Simulation summary

We ran PET-OMAD-S (machine-learned potential) on Pb3S2Se (Immm, No. 71) and found that its mean atomic volume is 26.6 Å^3/atom. When LiNaO (Pnma, No. 62) is calculated with PBE, the mean atomic volume is 10.5 Å^3/atom.